{"formula": "CF3CO* → CCF3* + O* on Ir(111) precovered with 5.8 O/nm²", "case": "1.03 nm² cell", "xc": "harmonic transition-state theory on rev-vdW-DF2", "remark": "this method missed its lab check on clean surfaces' barriers; the barrier may be too high, as the path starts above the reactants' lowest state", "lg(k_fwd/s⁻¹) at 200 °C": -6.9, "lg(k_fwd/s⁻¹) at 300 °C": -3.4, "lg(k_fwd/s⁻¹) at 400 °C": -1.0, "log10 k_b (s⁻¹ per site, unit coverages) at 300 °C": -1.8}
{"formula": "the reaction N2H4* → 2 NH2* on Mo(321) precovered with 10.8 F per nm²", "case": "1.11 nm² cell", "xc": "harmonic transition-state theory on r2SCAN+rVV10//rev-vdW-DF2", "remark": "the same calculation in rev-vdW-DF2 missed its lab check on clean surfaces' barriers; the layer rearranges into a higher form than its reference, and a lower one may exist", "lg(k_fwd/s⁻¹) at 200 °C": 4.5, "lg(k_fwd/s⁻¹) at 300 °C": 6.1, "lg(k_fwd/s⁻¹) at 400 °C": 7.2}
{"formula": "reaction Al(C2H5)2(acac)* → Al(C2H5)(acac)* + C2H5* on Al-terminated NiAl(100)", "case": "acac: acetylacetonate", "xc": "harmonic transition-state theory on RPBE//rev-vdW-DF2", "lg(k_fwd/s⁻¹) at 200 °C": 7.1, "lg(k_fwd/s⁻¹) at 300 °C": 8.0, "lg(k_fwd/s⁻¹) at 400 °C": 8.5, "log10 k_b (s⁻¹ per site, unit coverages) at 300 °C": 0.9, "log10 of the reactive sticking coefficient at 300 °C": -2.8}
{"formula": "NH3* → NH2* + H* on Rh(211) precovered with 2.8 CH2CHCH2/nm²", "case": "1.07 nm² cell", "xc": "harmonic transition-state theory on r2SCAN+rVV10//rev-vdW-DF2", "remark": "the same calculation in rev-vdW-DF2 missed its lab check on clean surfaces' barriers; the slab's lower magnetic state isn't used", "lg(k_fwd/s⁻¹) at 200 °C": 1.3, "lg(k_fwd/s⁻¹) at 300 °C": 3.3, "lg(k_fwd/s⁻¹) at 400 °C": 4.8, "log10 k_b (s⁻¹ per site, unit coverages) at 300 °C": 1.5, "decadic logarithm of the reactive sticking coefficient at 300 °C in the absence of blocking by the layer": -4.0}
{"formula": "reaction Ru(C2H5)Cp(CO)2* → RuCp(CO)2* + C2H5* on Ru(0001) precovered with 5.0 C2H5 per nm²", "case": "1.59 nm² cell", "xc": "harmonic transition-state theory on r2SCAN+rVV10//rev-vdW-DF2", "remark": "the same calculation in rev-vdW-DF2 missed its lab check on clean surfaces' barriers; the layer rearranges into a higher form than its reference, and a lower one may exist; the search may have missed a lower arrangement of the layer; may be too fast, as any rise to the separated fragments isn't counted", "lg(k_fwd/s⁻¹) at 200 °C": 6.9, "lg(k_fwd/s⁻¹) at 300 °C": 8.2, "lg(k_fwd/s⁻¹) at 400 °C": 9.1}
{"formula": "MoI2* → MoI* + I* on the Mo/Si-terminated (110) surface of tetragonal MoSi2", "xc": "harmonic transition-state theory on rev-vdW-DF2", "remark": "this method missed its lab check on barriers; the saddle has no imaginary mode on a rigid slab", "lg(k_fwd/s⁻¹) at 200 °C": 4.4, "lg(k_fwd/s⁻¹) at 300 °C": 5.9, "lg(k_fwd/s⁻¹) at 400 °C": 6.9, "log10 k_b (s⁻¹ per site, unit coverages) at 300 °C": 11.5}
{"formula": "Si3H8* + Cl* ⟶ SiH3SiH2SiH2* + HCl* over the Si-terminated tetragonal-phase WSi2(112) slab precovered with 8.0 Cl atoms per nm²", "case": "1.24 nm² cell", "xc": "harmonic transition-state theory on optB88-vdW//rev-vdW-DF2", "remark": "the same calculation in rev-vdW-DF2 missed its lab check on clean surfaces' barriers; the surface itself rearranges; the layer rearranges into a lower form than its reference; the layer has a lower arrangement that the search missed; the barrier may be too high, as the path starts above the reactants' lowest state; the layer rearranges into a higher form than its reference, and a lower one may exist; may include a further rebuilding of the surface", "log10 of the forward rate constant in s⁻¹ at 200 °C, per site at unit coverages": -9.9, "log10 of the forward rate constant in s⁻¹ at 300 °C, per site at unit coverages": -6.2, "log10 of the forward rate constant in s⁻¹ at 400 °C, per site at unit coverages": -3.5, "log10 k_b (s⁻¹ per site, unit coverages) at 300 °C": 2.2}
{"formula": "reaction Cu(hfac)(cod)* → Cu(hfac)* + cod* on Al-terminated θ-CuAl2(001) precovered with 1.6 CH3CH(CH2)CH3 per nm²", "case": "1.83 nm² cell, cod: 1,5-cyclooctadiene, hfac: hexafluoroacetylacetonate", "xc": "harmonic transition-state theory on RPBE//rev-vdW-DF2", "remark": "the surface itself rearranges; an adsorbed state may be short-lived; it may split as it lands; the layer has a lower arrangement that the search missed; the saddle has no imaginary mode on a rigid slab; the layer rearranges into a lower form than its reference; may be too fast, as any rise to the separated fragments isn't counted; further bonds break past the saddle", "lg(k_fwd/s⁻¹) at 200 °C": 6.3, "lg(k_fwd/s⁻¹) at 300 °C": 7.6, "lg(k_fwd/s⁻¹) at 400 °C": 8.4}
{"formula": "the reaction CCOH* → CCO* + H* on Al/Cu-terminated η2-CuAl(001) (axes b < c < a)", "xc": "harmonic transition-state theory on r2SCAN+rVV10//rev-vdW-DF2", "remark": "the same calculation in rev-vdW-DF2 missed its lab check on barriers", "lg(k_fwd/s⁻¹) at 200 °C": 6.7, "lg(k_fwd/s⁻¹) at 300 °C": 7.8, "lg(k_fwd/s⁻¹) at 400 °C": 8.6, "log10 k_b (s⁻¹ per site, unit coverages) at 300 °C": 1.8}